Computed values

formula & space group & system & theory & remark & workfunction [eV] \\
\hline
V4InC2Sb & P-6m2 & (11-20) surface, 4.6 Å film & HISS & - & 4.2 \\
(110) PdCo₂Fe₃ surface & P4/mmm & 7.7 Å film & r2SCAN meta-GGA & - & 4.8 \\
(100) Y₃PSb₂ surface & I4/mmm & 6.3 Å film & DFT-LDA & - & 4.1 \\
(311) L12 Ni₃Pt surface & Pm3̄m & 6.5 Å film & DFT (PBEsol) & - & 5.0 \\
GaCuIrV & - & (110)-oriented slab, about 10 Å thick, with Ag for the outermost Cu & DFT (PBEsol) & - & 4.9 \\
ScAgCuIn & F-43m & (110) surface, 13.8 Å film & HSE06 hybrid DFT & - & 4.1 \\
(100) Ga₂Zn₃Ag₂ surface & C2/m & 13.0 Å film & DFT (PBEsol) & - & 4.4 \\
(100) PtFe₃ surface & I4/mmm & 3.7 Å film & HSE06 hybrid DFT & doubtful: the run may have ended in a false, metastable or unconverged electronic or spin state & 4.5 \\
(010) SnZnY₂ surface & P2₁/m & 8.4 Å film & DFT-LDA & - & 3.5 \\
MnAl5 & P-62m & (10-10) surface, 12.1 Å film & r2SCAN+rVV10 & - & 3.8 \\
(110) Zn₂AgSc surface & Fm3̄m & 13.5 Å film & DFT-LDA & - & 4.2 \\
CuBaSe₂ & - & (001)-oriented slab, about 9 Å thick (on the ordered crystal's own axes), with Te for the outermost Se & DFT-LDA & - & 5.4 \\
(001) Au₃Yb surface & Pmmn & 5.2 Å film & HSE06 hybrid DFT & doubtful: the cells may differ in a second way, such as a distortion that only some of them made, so their differences needn't come from the stated change & 4.4 \\
(100) Ru₂USi₂ surface & I4/mmm & 8.2 Å film & DFT (PBEsol) & not the ground state & 4.4 \\
(100) InPt₂Sr₂ surface & C2/c & 19.9 Å film & DFT (PBEsol) & - & 2.9 \\
(101̄0) SnY₂C surface & P6₃/mmc & 12.4 Å film & WC & - & 2.5 \\
La2Pd2Te & P4/mbm & (100) surface, 3.9 Å film & DFT (PBEsol) & - & 3.5 \\
(010) MoHfTi₂C₄ surface & C2/m & 4.6 Å film & r2SCAN+SOC & - & 4.0 \\
(112̄0) GaZnBa surface & P6₃/mmc & 8.7 Å film & r2SCAN meta-GGA & - & 2.9 \\
(100) Pt₇V surface & I4/mmm & 3.9 Å film & PBEsol+SOC & - & 5.6 \\
Ru5PdGa6 & Immm & (001) surface, 6.4 Å film & HSE12s & - & 4.8 \\
(110) SnCuBa surface & C2/m & 8.3 Å film & r2SCAN meta-GGA & - & 3.9 \\
(001) AlPt₆Mg₅ surface & Immm & 12.4 Å film & r2SCAN meta-GGA & - & 4.2 \\
(110) AlRhIrMg surface & F4̄3m & 6.4 Å film & HSE06 hybrid DFT & - & 4.5 \\
(110) ZnAuGe surface & F4̄3m & 6.4 Å film & optPBE-vdW & - & 4.7 \\
(001) ZnNi₂Y surface & Pmma & 19.6 Å film & DFT-LDA & - & 3.6 \\
(101) BiSc₂O₂ surface & I4/mmm & 10.5 Å film & DFT-LDA & - & 3.0 \\
MgRh2Si & Cmcm & (001) surface, 10.5 Å film & HISS & doubtful & 3.8 \\
(101) Bi₂CuY surface & P4/nmm & 8.1 Å film & HSE06 hybrid DFT & - & 4.0 \\
(100) InZrSc surface & I4mm & 4.9 Å film & vdW-DF2 & - & 3.7 \\
ScNi2B2C & I4/mmm & (100) surface, 5.0 Å film & r2SCAN+rVV10 & - & 4.3 \\
(110) zircon-type CrEuO₄ surface & - & 7.7 Å film & r2SCAN meta-GGA & - & 4.8 \\